crystal & space group & system & functional & remark & result \\
\hline
CsSbTe$_{2}$ & R3m & - & DFT-PBEsol & doubtful & hole mass (harmonic mean over directions) 1.367 m_e \\
Cd3Zn3SeSTe4 & No. 6 & 1/1 superlattice & DFT-r2SCAN & - & hole mass (harmonic mean over directions) 0.242 m_e \\
HgCdC$_{2}$N$_{4}$ & R-3m & 2/2 superlattice & DFT-r2SCAN & - & hole mass (harmonic mean over directions) 1.077 m_e \\
Sn$_{4}$Ca$_{2}$Se$_{3}$S$_{3}$ & P2/c & 2/2 superlattice & DFT-r2SCAN & - & hole mass (harmonic mean over directions) 0.190 m_e \\
Cu$_{3}$Cs$_{2}$RbP$_{2}$ & R-3m & - & DFT-PBEsol & - & hole mass (harmonic mean over directions) 1.058 m_e; shear modulus (Hill average) 6.27 GPa; Young's modulus (Hill average) 17.33 GPa; elastic constant C11 36.45 GPa; elastic constant C12 12.19 GPa; elastic constant C13 19.77 GPa \\
B4 MgS & - & - & mTASK & - & hole mass (harmonic mean over directions) 0.892 m_e \\
Ga$_{2}$AsP & Pmc2$_{1}$ & 1/1 superlattice & r2SCAN+rVV10 & - & hole mass (harmonic mean over directions) 0.241 m_e \\
ordered Mg0.75Zn0.25Se0.25S0.25Te0.5 & No. 6 & 2/2 superlattice & DFT-PBEsol & - & hole mass (harmonic mean over directions) 0.457 m_e \\
NaLiCa2Cl6 & R3 & 1 + 1 superlattice & DFT-r2SCAN & - & hole mass (harmonic mean over directions) 1.437 m_e \\
CuAlTe2 & I-42d & - & DFT-HSE06 & - & hole mass (harmonic mean over directions) 0.337 m_e \\
K2InGaS4 & C2 & 1 + 1 superlattice & DFT-PBEsol & - & hole mass (harmonic mean over directions) 0.850 m_e \\
YBiO3 & P3m1 & 1 + 1 superlattice & DFT-r2SCAN & - & hole mass (harmonic mean over directions) 0.655 m_e; shear modulus (Hill average) 42.23 GPa; Young's modulus (Hill average) 114.0 GPa; Poisson's ratio (Hill average) 0.350; longitudinal speed of sound in a polycrystal 4.820 km/s; transverse speed of sound in a polycrystal 2.314 km/s \\
LuGdO$_{3}$ & P3m1 & 1/1 superlattice & DFT-PBEsol & - & hole mass (harmonic mean over directions) 0.938 m_e; largest spin moment on one atom 6.772 μB \\
Ca2Pb4Te3Se3 & Pmmm & 1 + 1 superlattice & DFT-r2SCAN & - & hole mass (harmonic mean over directions) 0.207 m_e \\
zircon-type GdAsO$_{4}$ & - & - & HISS & doubtful & hole mass (harmonic mean over directions) 1.843 m_e \\
Au$_{4}$K$_{2}$AsP & Pc & 2/2 superlattice & DFT-r2SCAN & - & hole mass (harmonic mean over directions) 0.280 m_e \\